orthorhombic Mn1 Ni2 P2 Sc1 (Pmn21), +1% (001) biaxial strain
functional: SevenNet-0 (machine-learned potential)
mean atomic volume: 13 Å³ per atom

γ-Ge3N4 (Fd-3m)
functional: PBE+D3
calculated bandgap energy: 2.2 eV

monoclinic Ge4 S1 Te3 (Pm), ε_[001] = +1%, uniaxial
functional: HSE06
calculated min. direct gap: 0.736 eV

tetragonal Ag9 In1 Sb1 Sn1 (P4mm), +2.4% [110] uniaxial strain, lateral dimensions fixed
functional: PBE
DOS near E_F (about ±0.4 eV): 0.320 states/eV per atom
E_strained − E_unstrained: 3.736 meV atom⁻¹
uniaxial stress (tension positive): 2.492 GPa

CsCl-type RuSi (Pm-3m), -1.5% (110) biaxial strain
functional: PBEsol
ρ: 8.840 g/cm^3
avg. NN distance r_NN: 2.483 Å
min. Ru–1NN distance: 2.483 Å
distance from ruthenium to the furthest atom in its first coordination sphere: 2.532 Å
out-of-plane strain ε_⊥ for the (110) orientation: 1.415 %
measured: unstrained RuSi (β, B2, Pm-3m): density 8.5 g/cm³

NbReS4, sheet
functional: PBE
remark: without LO-TO splitting
highest phonon wavenumber at q = 0 (without LO–TO splitting): 441 cm-1

cubic Co3 Nb1 (Pm-3m), in the NbRu3 lattice
functional: CHGNet 0.3.0 (machine-learned potential)
bulk modulus: 67 GPa

defect chalcopyrite CdIn2Te4 (I-4), ε_[001] = -0.8%, uniaxial
functional: PBEsol
min. optical phonon freq. at Γ (imag. as negative): 45.24 cm-1

tetragonal F4 In1 Mn1 (I4/mcm)
functional: r2SCAN
largest local spin magnetic moment μ_spin: 3.800 μB

rhombohedral C3 Mo1 Nb2 Ta1 (R3m)
functional: PBEsol
DOS near E_F (about ±0.2 eV): 0.221 states/eV per atom

hexagonal Hf1 Mn6 Sn6 (P6/mmm), -0.75% (0001) biaxial strain
functional: PET-OMat-S (machine-learned potential)
mean atomic volume: 17 Å³ per atom

monoclinic As2 O7 Sn2 (P21/c)
functional: MACE-MPA-0 (machine-learned potential)
formation energy from the elements: -1.4 eV per atom